an AlP(110) (F-43m)/InGaP2(100) (P-4m2) [zincblende (110)] stack, fit 2 was studied in r2SCAN+rVV10 with dielectric-dependent hybrid r2SCAN band edges (remark: not checked against measurements), where its band offset VBM(AlP) − VBM(InGaP2) equals -0.92 eV and its band offset CBM(AlP) − CBM(InGaP2) equals -0.27 eV.